Computed values

a C dangling bond (backed by three Si) with added SH near the interface of Al2O3 on 4H-SiC(0001), 1.1 Å into the 4H-SiC from interface 2, the C face, (000-1), of 4H-SiC against Al2O3 / r²SCAN (remark: one site in one model; the passivant also bonds to other atoms; its depth differs with its charge; this method missed its lab check) / S-H bond length (charge state 0): 1.343 Å / harmonic S-H stretch wavenumber (charge state 0): 2558 cm-1 / anharmonic S-H stretch wavenumber (charge state 0): 2413 cm-1 / harmonic S-D stretch wavenumber (charge state 0): 1836 cm-1 / anharmonic S-D stretch wavenumber (charge state 0): 1762 cm-1